Q: What does HSE06@PBE give for ZrO2 (P42/nmc) (+1% uniaxial strain along [001])?
A: The calculated minimum direct energy gap is 6.213 eV.
When ZrO2 (tetragonal, P42/nmc) is measured, the smallest direct gap is 5.87 eV (film, nanostructure, 5 nm layers in Al2O3 nanolaminate, Al2O3 absorption subtracted, optical transmission and reflection).

Q: What does PET-OMAD-S (machine-learned potential) give for hcp lanthanum (P63/mmc, no. 194) (initially HCP) (remark: doubtful: it relaxed to a cell whose proportions differ from the given one's by over 8%)?
A: The energy relative to bcc is -59.93 meV atom⁻¹.

Q: What does r²SCAN give for trigonal MgZn7S6Se2 (P3m1, no. 156) (biaxial ε∥ = -3%, (0001) plane)?
A: The unit-cell edge length a is 3.764 Å, the c-axis lattice parameter is 25.89 Å, the density is 4.350 g cm⁻³, the average distance from each atom to its closest neighbor is 2.329 Å, the shortest Zn–X distance (X in the first shell) is 2.310 Å and the longest Zn–X distance (X = first-shell neighbor) is 2.438 Å.

Q: What does PET-MAD-S 1.6 (machine-learned potential) give for monoclinic InAl2AsP2 (Cm, no. 8)?
A: The cell volume per atom is 22.9 Å3/atom.